ordered ZnS₀.₅Se₀.₂₅Te₀.₂₅ (I-4, #82) / HSE06 hybrid DFT / strong-absorption onset (α = 10 μm⁻¹) 3.913 eV / reflectance (589 nm) 18.77 % / refractive index n (λ = 589 nm) 2.529 / imaginary part of the refractive index at 589 nm 0.000 / refractive index n (λ = 193 nm) 2.776 / imaginary part of the refractive index at 193 nm 1.937